Calculated properties

r2SCAN+SOC run on barium strontium tin oxide (Ba4SrSn3O12) [Im-3m, no. 229], Sr_{Ba}^{0}, simulation box of 40 atoms finished: near-Fermi-level density of states (DOS, window half-width ≈ 0.4 eV) = 0.762 states/eV per atom
DFT (PBEsol) run on intermetallic Hf2Pd9Sn [P4/mmm, no. 123], Zr_{Hf}, 1 in every 4 substituted finished: near-Fermi-level density of states (DOS, window half-width ≈ 0.4 eV) = 0.164 states/eV per atom
AM05 run on niobium oxide (Nb4O5) [P4_2/nmc, no. 137], Bi_{Nb}, 1 in every 16 substituted finished: near-Fermi-level density of states (DOS, window half-width ≈ 0.4 eV) = 0.344 states/eV per atom
MS-B86bl run on niobium tungsten titanium oxide (NbWTi2O8) [Pmmm, no. 47], In_{Ti} (site 1 of 2), 1 in every 6 substituted finished: near-Fermi-level density of states (DOS, window half-width ≈ 0.4 eV) = 0.474 states/eV per atom
HSE06 hybrid DFT run on intermetallic ScMoCr4 [F-43m, no. 216], Co_{Cr}, dopant: Co, 25% finished: near-Fermi-level density of states (DOS, window half-width ≈ 0.4 eV) = 0.798 states/eV per atom
DFT (PBEsol) run on tantalum selenide (Ta5Se4) [I4/m, no. 87] finished: near-Fermi-level density of states (DOS, window half-width ≈ 0.4 eV) = 0.495 states/eV per atom
BEEF-vdW run on barium gold tin germanide (Ba2Au3Sn4Ge) [P-4m2, no. 115] finished: near-Fermi-level density of states (DOS, window half-width ≈ 0.4 eV) = 0.387 states/eV per atom
DFT (PBEsol) run on intermetallic La2Ir4InGa3 [P-4m2, no. 115], Tl_{In}, 1 in every 4 substituted finished: near-Fermi-level density of states (DOS, window half-width ≈ 0.4 eV) = 0.485 states/eV per atom
HSE06 hybrid DFT run on Sc2AsTe [P63/mmc], (11-20) surface, 7.8 Å film finished: near-Fermi-level density of states (DOS, window half-width ≈ 0.4 eV) = 0.439 states/eV per atom
DFT-LDA run on intermetallic Fe2PtAl3 [P4/mmm, no. 123] finished: near-Fermi-level density of states (DOS, window half-width ≈ 0.4 eV) = 0.783 states/eV per atom, spin polarisation of the electronic states near the Fermi level = -14.03 %, maximum site-projected spin moment = 0.168 Bohr magnetons
PBEsol+SOC run on niobium cobalt carbide (Nb3CoC4) [Pm-3m, no. 221] finished: near-Fermi-level density of states (DOS, window half-width ≈ 0.4 eV) = 0.507 states/eV per atom, maximum site-projected spin moment = 0.282 Bohr magnetons, maximum absolute local orbital moment = 0.019 Bohr magnetons
r2SCAN meta-GGA run on TiMoSiC3 [P3m1], neutral Mo-on-Ti antisite (site 1 of 2), 48-atom cell finished: near-Fermi-level density of states (DOS, window half-width ≈ 0.4 eV) = 0.337 states/eV per atom
MS-PBEl run on intermetallic Rh4LiSn7 [Imma, no. 74], distant pair finished: near-Fermi-level density of states (DOS, window half-width ≈ 0.4 eV) = 0.411 states/eV per atom
r2SCAN+SOC run on AgSnBi [R-3m], neutral Sn vacancy, 24-atom cell finished: near-Fermi-level density of states (DOS, window half-width ≈ 0.4 eV) = 0.273 states/eV per atom
HSE06 hybrid DFT run on BiTeS2O [P4/nmm], neutral O vacancy, 40-atom cell finished: near-Fermi-level density of states (DOS, window half-width ≈ 0.4 eV) = 0.151 states/eV per atom
r2SCAN meta-GGA run on intermetallic Ca3Cu2Al7 [C2/m, no. 12], Pd_{Cu}, 1 in every 6 substituted finished: near-Fermi-level density of states (DOS, window half-width ≈ 0.4 eV) = 0.370 states/eV per atom